First-principles data

According to vdW-DF3-opt1, ruthenium-site platinum in Al3Ru2 (I4/mmm) (sublattice concentration 1/10) has a DOS near EF (about ±0.4 eV) of 0.244 states/eV per atom. At the SOGGA level, Pb substituting for In in InAu2Bi (Pmmn) (1 in 8) shows a DOS near EF (about ±0.4 eV) of 0.385 states/eV per atom.